Calculated properties

rev-vdW-DF2//r2SCAN+rVV10 gives the reaction Hf(NMe2)4 → Hf(NMe2)3* + NMe2* (Hf(NMe2)4 = tetrakis(dimethylamido)hafnium) at a full inhibitor layer of imidazole (bound by imidazole → C3H3N2* + ½ H2; 6.1 per nm²) on bare tungsten(110) (1.48 nm² cell) (remark: not checked against measurements; from a constrained structure, not a true saddle) a transition-state level, with the zero of energy at the separated reactants of 5.16 eV, an Ea from the adsorbed state of 5.75 eV and a transition-state energy difference between the inhibited and uninhibited surfaces (inhibited − uninhibited, each at its best site) of 8.16 eV.
rev-vdW-DF2//r2SCAN+rVV10 gives the reaction [C6H5O3P]H* + HfCl4 → [C6H5O3P]HfCl3* + HCl at a full inhibitor layer of phenylphosphonic acid (bound by PhPO3H2 + OH* → PC6H5O3* + H* + H2O; 3.3 per nm²), less one molecule per cell, on amorphous HfO2 with 6.7 OH per nm² (1.19 nm² cell) (remark: not checked against measurements; one patch of a glass that a learned potential made) a transition-state level, with the zero of energy at the separated reactants of -0.60 eV, an Ea from the adsorbed state of 0.70 eV, a ΔE, separated reactants → adsorbed products of -0.83 eV and a ΔE, separated reactants → separated products of -0.56 eV.
rev-vdW-DF2//r2SCAN+rVV10 predicts that the reaction Ru(EtCp)2 → C14H17Ru* + H* (by C-H scission; Ru(EtCp)2 = bis(ethylcyclopentadienyl)ruthenium) at a full inhibitor layer of 1-hexene (bound by BuCHCH2 → C6H11* + ½ H2; 2.7 per nm²), less one molecule per cell, on bare copper(111) (1.48 nm² cell) (remark: not checked against measurements; an unconfirmed saddle) has a transition-state level, with the zero of energy at the separated reactants of 0.36 eV, an Ea from the adsorbed state of 1.40 eV and a transition-state energy difference between the inhibited and uninhibited surfaces (inhibited − uninhibited, each at its best site) of 0.02 eV.
rev-vdW-DF2//r2SCAN+rVV10 predicts that the reaction [C6H6N]* + CCTBA → [C6H6N]Co2(CO)5(C6H10)* + CO (CCTBA = dicobalt hexacarbonyl tert-butylacetylene) at a full inhibitor layer of aniline (bound by aniline → C6H6N* + ½ H2; 4.5 per nm²), less one molecule per cell, on clean TiN(100) surface (1.78 nm² cell) (remark: not checked against measurements; from a constrained structure, not a true saddle) has a transition-state level, with the zero of energy at the separated reactants of 2.30 eV and an Ea from the adsorbed state of 3.02 eV.
rev-vdW-DF2//r2SCAN+rVV10 gives the reaction Hf(NMe2)4 → C8H23HfN4* + H* (by C-H scission; Hf(NMe2)4 = tetrakis(dimethylamido)hafnium) at a full inhibitor layer of aniline (bound by aniline → C6H6N* + ½ H2; 3.3 per nm²) on bare ruthenium(10-10) (0.92 nm² cell) (remark: not checked against measurements; an unconfirmed saddle; its electronic state is in doubt; r2SCAN+rVV10's magnetism here may be an artefact; the inhibitors move aside, over an unknown barrier) a transition-state level, with the zero of energy at the separated reactants of 1.09 eV and a transition-state energy difference between the inhibited and uninhibited surfaces (inhibited − uninhibited, each at its best site) of 4.93 eV.
optB88-vdW//r2SCAN+rVV10 gives the reaction O-H* + Mo(MeCp)(CO)2(NO) → O-Mo(CO)2(NO)* + MeCpH (Mo(MeCp)(CO)2(NO) = dicarbonyl(methylcyclopentadienyl)(nitrosyl)molybdenum) at a full inhibitor layer of bis(dimethylamino)dimethylsilane (bound by SiMe2(NMe2)2 + H* → SiC4H12N* + C2H7N; 2.1 per nm²) on amorphous SiO2 with 4.1 OH per 100 Å² of surface (1.45 nm² cell) (remark: not checked against measurements; from a constrained structure, not a true saddle; one patch of a glass that a learned potential made; the slab has a lower form) a transition-state level, with the zero of energy at the separated reactants of 0.81 eV, an Ea from the adsorbed state of 1.83 eV and a transition-state energy difference between the inhibited and uninhibited surfaces (inhibited − uninhibited, each at its best site) of 0.39 eV.